First-principles data

Compound & Symmetry & Case & Functional & Surface energy per unit area [J m-2] \\
\hline
(1 0 0)-oriented orthorhombic Ga$_{3}$Cl$_{7}$ surface & Pna2$_{1}$ & top layer a half-occupied layer of Cl, then Cl & r2SCAN+rVV10 & 0.1 \\
CuAgZn2 & P4/mmm & (001) surface, ending in half a plane of Ag over Zn & DFT-r2SCAN & 1.4 \\
(0 1 $\bar{1}$)-oriented α-ZnMoO$_{4}$ surface & - & top layer O, then 2 O & DFT-r2SCAN & 0.3 \\
Ge3N4 & I-43d & (110) surface, ending in half a plane of Ge over Ge and N & DFT-r2SCAN & 2.0 \\
Sr2CaO3 & P-3m1 & (21-32) surface, ending in Sr2CaO3 over Sr2CaO3 & DFT-r2SCAN & 1.0 \\
(0 0 1)-oriented orthorhombic K$_{3}$Ag$_{2}$F$_{7}$ surface & Ccce & top layer 2 F, then K$_{3}$Ag$_{2}$F$_{3}$ & DFT-r2SCAN & 0.3 \\
(1 1 0)-oriented orthorhombic ZnSe$_{2}$O$_{5}$ surface & Pbcn & top layer O, then Zn & DFT-r2SCAN & 0.4 \\
(0 0 1)-oriented orthorhombic TmCd$_{3}$ surface & Cmcm & top layer TmCd$_{3}$, then TmCd$_{3}$ & DFT-r2SCAN & 0.9 \\
(2 0 1)-oriented monoclinic Zn$_{2}$Te$_{3}$O$_{8}$ surface & C2/c & top layer Te, then O, O, 2 O and Zn & DFT-r2SCAN & 0.4 \\
Sr2Pb2EuCu3O8 & P4/mmm & (001) surface, ending in half a plane of Cu over PbO & DFT-r2SCAN & 0.8 \\
(10$\bar{1}$0)-oriented hexagonal Zr$_{6}$CuTe$_{2}$ surface & P$\bar{6}$2m & top layer Zr, then Te & DFT-r2SCAN & 1.4 \\
(1 0 0)-oriented orthorhombic Pt$_{2}$B surface & Pnnm & top layer a half-occupied layer of B, then 2 Pt & DFT-r2SCAN & 1.9 \\
BaRh2In5 & Immm & (011) surface, ending in half a plane of Ba over In & DFT-r2SCAN & 0.9 \\
ZnPdF6 & R-3 & (10-11) surface, ending in half a plane of Zn over F & DFT-r2SCAN & 0.7 \\
(1 1 0)-oriented orthorhombic GaNb$_{3}$O$_{9}$ surface & Pmc2$_{1}$ & top layer 2 O, then Ga and O & DFT-r2SCAN & 0.8 \\
(2 2 $\bar{1}$)-oriented monoclinic C$_{10}$H$_{10}$Cl$_{4}$MnN$_{2}$ surface & C2/c & top layer H (out of HCl), then a half-occupied layer of H, Cl (out of HCl) and CH & r2SCAN+rVV10 & 0.2 \\